Calculated properties

bare Cr2O3(01-12), reaction Cr* + TiF4(g) → [1 Ti in Cr's place, with 1 F adsorbed]* + CrF3(g) at a top Cr atom (originally bonded to 5 O), 1.32 nm² cell | rev-vdW-DF2//r2SCAN+rVV10 (remark: not checked against measurements) | energy of reaction for the conversion: 0.89 eV
hexagonal GaN, substitutional strontium on the gallium site, charge +1, spin 1, about Cs symmetry, nucleus: Sr with 5 N at 2.30 to 3.00 Å, part of the defect, 2.34 Å from the atom with the most spin | HSE06 hybrid DFT (remark: rough, as it's sensitive to the k-mesh; the isotropic part lacks core polarization) | isotropic hyperfine interaction constant A_iso for ⁸⁷Sr: -24.9 MHz | ⁸⁷Sr anisotropic hyperfine coupling b (A∥ = a + 2b): -5.35 MHz
cubic CoSi₂ (space group Fm3̄m), substitutional lanthanum on the cobalt site, rich limits set by the pure elements or spontaneous vacancies, ignoring other compounds | r2SCAN meta-GGA (remark: not checked against measurements) | dissolution energy of La from bulk La (Co-rich): 4.72 eV | dissolution energy of La from bulk La (Si-rich): 3.49 eV
monoclinic HfO2 (space group P21/c), As on O's site, on the 4e site with 3 Hf + 1 O neighbours at a mean 2.19 Å | r2SCAN with HSE06 band edges (remark: a charge may not be stable; the host's gap may be too narrow; the carriers probably lie mostly on the host's atoms; this method missed its lab check) | (1-/3-) CTL above the VBM: 5.61 eV | (1-/3-) CTL below the CBM: 0.08 eV
InAlP2 (space group P-4m2), Sb on Al's site | r2SCAN meta-GGA | Bader charge of the Sb atom in charge state +2: 0.89 e | Bader charge of the Sb atom in charge state +1: 0.82 e | Bader charge of the Sb atom in charge state 0: 0.79 e | Bader charge of the Sb atom in charge state -1: 0.53 e
Ir (space group Fm-3m), C-F pair (interstitial C and F off-centre on a vacant Ir site), 108-site supercell, 1.36 Å apart, sharing 4 host neighbours, C beside 4 Ir, F beside 12 Ir | r2SCAN meta-GGA (remark: not checked against measurements; may include binding to the vacancy beside F; the interaction reaches far, so further shells and periodic images may matter) | binding energy of the complex (positive if association is favoured): 1.458 eV
baddeleyite (ZrO₂), substitutional iridium on the zirconium site, charge -2, spin 1/2, about C1 symmetry, nucleus: Zr with 7 O at 2.05 to 2.22 Å, 3.58 Å from the atom with the most spin | HSE06 hybrid DFT (remark: hardly checked against measurements for such a metal; this charge is never the stable one; the isotropic part is numerically unsure by about 3 MHz; the isotropic part lacks core polarization) | isotropic component of the ⁹¹Zr hyperfine tensor: -4.87 MHz
isolated Sb adatom on the clean p(2×2) buckled-dimer Si(100) surface | r2SCAN+rVV10 (remark: the adatom is metastable, as it's lower once it enters or rearranges the surface) | minimum adatom–Si distance in the ground-state adsorption geometry: 2.57 Å | adatom z coordinate at its ground-state site, with the clean surface's topmost atom at z = 0: 1.91 Å | Bader charge in the ground-state adsorption site: 0.05 e | magnitude of the adatom's Hirshfeld magnetic moment (spin only) at the lowest-energy site: 0.78 μ_B
bond cleavage in Mo(NH₂)I₄* yielding Mo(NH)I₄* and H* on the Mo/N-terminated (001) facet of β-phase Mo₂N | harmonic transition-state theory on r2SCAN+rVV10//rev-vdW-DF2 (remark: the same calculation in rev-vdW-DF2 missed its lab check on barriers; close to its periodic image, so may depend on the cell's size) | log10 of the forward rate coefficient in s⁻¹ at 200 °C: 0.5 | log10 of the forward rate coefficient in s⁻¹ at 300 °C: 2.8 | log10 of the forward rate coefficient in s⁻¹ at 400 °C: 4.4
wurtzite ZnO, nitrogen–sodium defect pair (N_O–Na_Zn), charge +2, spin 1, about C1 symmetry | DD-PBE0 on HSE06 geometries (remark: such values missed their lab check; not corrected for spin contamination; values under 150 MHz may be the supercell's) | spin-spin contribution to the zero-field splitting D: 33740 MHz | magnitude of the spin-spin contribution to the fine-structure parameter E: 36 MHz
amorphous indium zinc oxide with an atomic In:Zn ratio of 1:1, Zn atom (with a share of the trapped electrons; neighbours O at 1.98 and 1.98 Å; H at 1.67 Å; nearest metal In at 2.57 Å; 1.53 Å from the defect) at an O vacancy with one H 2.0 Å away (charge -1; as H on metal; the missing O was bonded to 3 In and 1 Zn; the metals nearest to the vacant site are Zn at 1.5 Å, In at 2.0 Å, In at 2.3 Å, In at 2.8 Å and In at 3.0 Å) | r2SCAN ΔSCF (remark: not checked against measurements; a learned potential made the glass; it may ionize in a larger cell; metals trap two of the electrons, and in HSE06 such forms are almost never as stable as charge +1; without the cell's charged background, about 0.2 eV higher per unit of positive charge) | ΔEB(Zn 2p) with respect to the pristine-film Zn average: 0.39 eV
MgZnO₂ (Pmc2₁) with 6.25% Zr substitution for Zn (1.3×10²¹ cm⁻³), ordered alloy, periodic array of neutral dopants, at the undoped r2SCAN lattice, no spin-orbit coupling | r2SCAN meta-GGA (remark: not checked against measurements) | centre of the Zr d level in the conduction band measured from the top of the valence band: 5.55 eV | Zr d-band minimum in the conduction band (relative to EV): 5.02 eV | energy above the valence band edge of the top of the Zr d level in the conduction band: 6.28 eV | occupied fraction of the conduction-band zirconium d level: 0.0 % | weight on the Zr site of the Zr d level in the CB: 53 %